Simulation summary

rhombohedral Y₄Rh₉Si₅ (space group R3̄m)
functional: r2SCAN meta-GGA
ε2^inter(3 eV): 9.6
ε2^inter(5 eV): 7.9